Simulation summary

Compound; Case; Functional; Remark; Elastic constant C44 [GPa]; Elastic constant C55 [GPa]; Elastic constant C66 [GPa]
substoichiometric polar Pca2_1 HfO2 with uncompensated oxygen vacancies occupying 3.12% of the O sublattice; 0% biaxially strained single-domain (111) film, Hf32O62 cell, axes 1 and 3 along the long axis and the fluorite-referenced polarization, respectively; r²SCAN; not checked against measurements; 96; 93; 136